First-principles data

Si2=N• dangling bond near the Si3N4/polar GaN interfaces, 2.7 Å into the amorphous Si3N4 from interface 1, the Ga face, (0001), of GaN against Si3N4, total charge +1, reaction: N-H + H on an anion → bare N + H2 by r²SCAN (remark: one path at one site in one model; the H2 is bound to the site; the path dips below its start; not checked against measurements) → energy of the initial configuration referenced to the lone neutral dangling bond, a free H2 molecule and a hole at the GaN VBM -2.24 eV